We ran PBE on Co3P2Si (Cmc21) and found that its calculated E_g sampled on the k-grid (possibly larger than the full-zone gap, set to 0 when less than 0.1 eV) is 0.00 eV.